We ran r2SCAN on TiWO5 [Pm] (+2% biaxial strain in the (001) plane, other dimensions held) and found that its mean distance to the nearest neighbour is 1.874 Å, its shortest distance from Ti to its first shell of neighbours is 1.896 Å and its longest distance from Ti to its first shell of neighbours is 2.194 Å.
We ran PET-MAD-S 1.6 (machine-learned potential) on tetragonal VTiC2 [P4/mmm, no. 123] and found that its elastic constant C44 is 140.8 GPa, its Poisson's ratio (Hill average) is 0.198, its longitudinal speed of sound in a polycrystal is 9.169 km/s, its transverse speed of sound in a polycrystal is 5.627 km/s and its elastic Debye temperature is 870.3 K.
We ran SevenNet-0 (machine-learned potential) on Sr2SnPbO6 [P4/mmm] (remark: without LO-TO splitting) and found that its highest zone-center phonon frequency is 684 cm⁻¹.
When HfPtS4 [P2/m] is calculated with PBE0@PBE, the calculated smallest direct gap is 2.437 eV.
When orthorhombic YF3 [Pnma, no. 62] is calculated with PBE, the longest distance from Y to its first shell of neighbours is 2.367 Å.
We ran PET-OMAD-S (machine-learned potential) on moissanite-6H (SiC) (started as P63mc (form 2)) and found that its energy relative to the R3m structure is -0.59 meV/atom.
When Ru4Ge3Si [R3] (-2% biaxial strain in the (0001) plane) is calculated with r2SCAN, the energy relative to the unstrained cell is 15.42 meV/atom and the mean in-plane stress, positive in tension is -8.881 GPa.
We ran PBEsol on orthorhombic InGaAsSb [Pmm2, no. 25] (+1.5% biaxial strain in the (001) plane) (remark: doubtful: the k-mesh, or the interpolation on it, may be too coarse) and found that its energy relative to the unstrained cell is 2.713 meV/atom.